Calculated properties

r²SCAN predicts that Mn diffusion in the Σ9 symmetric tilt grain boundary of fcc Cu with (221) boundary plane and [1-10] tilt axis (remark: this method missed its lab check; may depend on the cell's width) has a migration barrier of the Mn interstitial or interstitialcy (along [1-10]) of 0.52 eV and a migration barrier of the Mn interstitial or interstitialcy (along [11-4]) of 0.89 eV.